DFT results

Task: estimate the r2SCAN result for Ti at the Σ7 (321)[-111] symmetric tilt grain boundary in fcc Rh (substituting for Rh 1.9 Å from the boundary plane, one solute atom per 0.81 nm²) (remark: this method missed its lab check).
Answer: segregation energy from a substitutional site in bulk Rh (negative if bound) -0.02 eV

Q: What does r2SCAN+rVV10 give for the reaction AsH2C(CH3)3(g) → AsHC(CH3)3* + H* (dissociative adsorption) at two top atoms that surface each other across a trough (bare Si and bare Si) on otherwise hydrogen-terminated Si(110) surface (in-plane supercell area 1.25 nm²) (remark: that state lies past the path's highest saddle)?
A: The zero-point correction to the adsorption energy before reaction is 0.02 eV.

Task: estimate the r2SCAN-D4/SMD//B3LYP-D4 with no outer waters result for the aqueous conversion of [Cu(H2PO4)2(H2O)4] (octahedral, doublet, ligand bound by 2 phosphoryl O, protonated at phosphoryl O ×4) to [Cu(H2PO4)2(H2O)3] (square pyramidal, doublet, ligand bound by 2 phosphoryl O, protonated at phosphoryl O ×4) (balanced by liquid water; ligand, in any protonation state: phosphate) (remark: not checked against measurements).
Answer: standard Gibbs energy change at 25 °C -3.4 kJ/mol

Q: What does B2GP-PLYP-D3(BJ)//ωB97X-D3(BJ) give for the Rh–I bond in gas-phase RhI (remark: not checked against measurements; includes a large, rough spin-orbit shift; a ground state's spin is unsure; an atom's spin-orbit lowering may be too small)?
A: The bond dissociation energy at 0 K is 2.64 eV.

Task: estimate the LDA result for (Pb + Ta)-doped rutile TiO<sub>2</sub> (8-f.u. cell, Ti sites substituted with 1 Pb and 2 Ta) (lowest-energy config. found, stress = 0, SG Cm, ideal rutile axes, a ≤ b) (remark: not checked against measurements).
Answer: lattice constant a 4.838 Å, lattice constant b 4.838 Å, lattice constant c 3.053 Å, volume per formula unit 35.53 Å³ and largest deviation of a cell angle from 90° 6.2 degrees

Q: What does PBE0-D3(BJ)//ωB97X-D3(BJ) give for gaseous WMe5 (name: pentamethyltungsten) (remark: not checked against measurements)?
A: The vertical ionization energy is 6.61 eV, the adiabatic ionization energy is 6.45 eV, the vertical electron affinity is 0.02 eV, the adiabatic electron affinity is 0.80 eV and the anion vertical detachment energy is 1.58 eV.

Task: estimate the r2SCAN result for Heusler Cu2ZrAl (space group Fm-3m) (r2SCAN structure).
Answer: ballistic conductance per area (across the (001) plane) 0.566 ×10¹⁵ S/m², ballistic conductance per area (across the (110) plane) 0.604 ×10¹⁵ S/m² and ballistic conductance per area (across the (111) plane) 0.642 ×10¹⁵ S/m²

Task: estimate the rev-vdW-DF2 result for an ordered monolayer of the sulfonic acid C8H18O3S (R-SO3H → RSO3* + H*, R = octyl, H* on a surface anion) on α-Al<sub>2</sub>O<sub>3</sub> (surface orientation (0001), no adsorbates) (surface density 3.41 molecules per nm², 2 in each cell) (remark: this kind of calculation missed its lab check; such tilts were far too large).
Answer: mean tilt of the tails from the surface normal 51 degrees

Task: estimate the r2SCAN result for a Ga atom (with a share of the trapped electrons; neighbours O at 1.90, 1.94 and 1.98 Å; nearest metal In at 2.64 Å; 3.4 Å from the defect) at interstitial H (charge -1; as a hydroxyl; nearest metals Zn at 2.3 Å, Ga at 2.4 Å, Ga at 2.4 Å, In at 2.8 Å and In at 2.9 Å) in amorphous In-Ga-Zn oxide (In:Ga:Zn = 2:2:1) (remark: not checked against measurements; a learned potential made the glass; it may ionize in a larger cell; metals trap two of the electrons, and in HSE06 such forms are almost never as stable as charge +1; without the cell's charged background, about 0.2 eV higher per unit of positive charge; with the core hole its sign may differ).
Answer: initial-state Ga 1s binding-energy shift (relative to its element's mean in the defect-free film) 0.02 eV and initial-state Ga 1s binding-energy shift (relative to the same atom without the defect) -0.10 eV

Q: What does r2SCAN give for a Ga atom (neighbours O at 1.82, 1.83 and 1.91 Å; nearest metal Ga at 3.07 Å; 1.82 Å from the defect) with the most spin in its sphere at an O vacancy (charge +1; the missing O was bonded to 1 Ga and 2 Zn; nearest metals Ga at 1.8 Å, Zn at 2.0 Å, Zn at 2.3 Å, Ga at 3.2 Å and Ga at 3.5 Å) in amorphous oxide with a metal composition of In:Ga:Zn = 1:4:1 (remark: not checked against measurements; a learned potential made the glass; this method's Ga and In couplings were 30 to 70% too small in two measured radicals; the isotropic part lacks core polarization; this form is never the stable one in HSE06)?
A: The isotropic ⁶⁹Ga hyperfine coupling is 1941 MHz, the principal ⁶⁹Ga hyperfine value (smallest in size) is 1876 MHz, the principal ⁶⁹Ga hyperfine value (middle in size) is 1878 MHz and the principal ⁶⁹Ga hyperfine value (largest in size) is 2068 MHz.

Task: estimate the ωB97M-V//ωB97X-D3(BJ) result for the gas-phase dissociative electron attachment e⁻ + OsCp2 → OsCp⁻ + Cp (remark: not checked against measurements; a ground state's spin is unsure).
Answer: thermochemical threshold energy at 0 K 6.07 eV

Task: estimate the HSE06-D3(BJ)//r2SCAN+rVV10 result for the reaction O-H* + MoCl5 → O-MoCl4* + HCl at a full inhibitor layer of acetic acid (bound by AcOH + OH* → C2H3O2* + H2O; 6.7 per nm²), less one molecule per cell, on amorphous HfO2 with 6.7 OH per nm² (1.19 nm² cell) (remark: not checked against measurements; a surface atom is drawn up, over an unknown barrier; one patch of a glass that a learned potential made; other bonds change too).
Answer: reaction energy (from the separated reactants to the adsorbed products) -1.83 eV and reaction energy (from the separated reactants to the separated products) -1.38 eV